* bare Mo(110) versus β-Si3N4(0001) with 6.0 OH and 6.0 NH per nm², initial uptake of MoCl5 after the inhibitor (dimethylamino)trimethylsilane (100 Pa; a layer with a one-molecule gap in each cell wherever it stays), precursor at 10 Pa: transition-state theory on optB88-vdW//r2SCAN+rVV10 (no better than guessing on published processes) (remark: r2SCAN+rVV10 missed its lab check on sticking probabilities; first steps on ideal surfaces, not a film's selectivity; the slab has a lower form; this approach missed its lab check on selectivity; uptake on Mo(110) may be too high; uptake on hydroxylated Si3N4 is rough) log10 of the uptake rate on Mo(110) over that on hydroxylated Si3N4 (250 °C) 0.7, log10 of the uptake rate on Mo(110) over that on hydroxylated Si3N4 (400 °C) 1.5, log10 of the uptake rate on Mo(110) over that on hydroxylated Si3N4 (550 °C) 2.0